{"formula": "antifluorite Rh2P(111)/rhombohedral Ga7Te10(01-12) interface", "xc": "r2SCAN+rVV10", "remark": "this method failed a lab check: work of separation", "work of separation [J/m²]": 1.46}
{"formula": "hexagonal WN(10-10)/hexagonal InN(10-10) interface", "xc": "r2SCAN+rVV10", "remark": "this method failed a lab check: work of separation", "work of separation [J/m²]": 2.04}
{"formula": "Pnma LaCrO3(100) on Fd-3m CoAl2O4(110)", "xc": "r2SCAN+rVV10", "work of separation [J/m²]": 3.15, "shortest distance across [Å]": 1.80, "interface dipole [eV]": -1.17}
{"formula": "L12-ordered CuAu3(110)/cubic V3Sb(110) interface", "xc": "r2SCAN+rVV10", "work of separation [J/m²]": 4.49, "shortest distance across [Å]": 2.56, "contact potential [eV]": 1.22}
{"formula": "cubic RbF(100)/orthorhombic InGaN2(100) [wurtzite (11-20)] interface", "xc": "r2SCAN+rVV10", "work of separation [J/m²]": 0.98, "shortest distance across [Å]": 2.37, "interface dipole [eV]": -2.88}
{"formula": "tetragonal AlInP2(100) [zincblende (110)]/tetragonal InGaAs2(112) [zincblende (110)] interface, coincidence cell 3", "xc": "r2SCAN+rVV10", "work of separation [J/m²]": 1.82, "shortest distance across [Å]": 2.39, "interface dipole [eV]": 0.18}
{"formula": "orthorhombic CaTi2O4(001)/cubic VH2(111) interface", "xc": "r2SCAN+rVV10", "work of separation [J/m²]": 1.44, "shortest distance across [Å]": 1.91, "contact potential [eV]": -1.68}
{"formula": "Rh(001) on rock salt-structured CaO(001)", "xc": "r2SCAN+rVV10", "remark": "this method failed a lab check: a work of adhesion's change between two substrates", "work of separation [J/m²]": 1.18, "work of adhesion (at most twice the metal's surface energy) [J/m²]": 1.18, "contact angle [degrees]": 128}
{"formula": "trigonal Ag2BaS2(10-11)/wurtzite-stannite Cu2HgSiSe4(010) interface", "xc": "r2SCAN+rVV10", "work of separation [J/m²]": 0.43, "shortest distance across [Å]": 2.28, "interface dipole [eV]": -0.50}
{"formula": "tetragonal BaCu2O2(001)/tetragonal ZnSnAs2(100) interface", "xc": "r2SCAN+rVV10", "work of separation [J/m²]": 1.39, "shortest distance across [Å]": 1.95, "interface dipole [eV]": -1.24}
{"formula": "CsCl-type VTc(110)/rhombohedral RbSmS2(10-14) interface", "xc": "r2SCAN+rVV10", "remark": "this method failed a lab check: work of separation", "work of separation [J/m²]": 1.54}
{"formula": "cubic RuAl(111)/orthorhombic FeAl6(001) interface", "xc": "r2SCAN+rVV10", "work of separation [J/m²]": 5.55, "shortest distance across [Å]": 2.34, "contact potential [eV]": 0.52}
{"formula": "P4/mmm Sr2Nb5O9(001) on I-4 Hg2GeSe4(001)", "xc": "r2SCAN+rVV10", "remark": "this method failed a lab check: work of separation", "work of separation [J/m²]": 1.38}
{"formula": "Pnnm CuSe2(101) on Fm-3m KCl(100)", "xc": "r2SCAN+rVV10", "remark": "this method failed a lab check: work of separation", "work of separation [J/m²]": 0.26}
{"formula": "La(111) on Hf-terminated aluminium diboride-structured HfB2(0001)", "xc": "r2SCAN+rVV10", "work of separation [J/m²]": 2.84, "work of adhesion (at most twice the metal's surface energy) [J/m²]": 1.70, "contact angle [degrees]": 0}
{"formula": "F-43m AlP(110) on Pmn21 AgCd2GaS4(100)", "xc": "r2SCAN+rVV10", "work of separation [J/m²]": 0.98, "shortest distance across [Å]": 2.17, "interface dipole [eV]": -0.03}